DFT results

r2SCAN run on Ti at the Al Σ11 (332) symmetric tilt GB with [1-10] tilt axis (fcc), Al substitutional site, 0.6 Å off the boundary plane, 1 solute/1.12 nm² (remark: this method missed its lab check; may depend on the cell's size) finished: segregation energy from a substitutional site in bulk Al (negative if bound) = -0.04 eV